First-principles data

Compound & Symmetry & Method & Largest spin moment on one atom [μB] \\
\hline
MgMoF₆ & R3̄ & M06-SX & 1.754 \\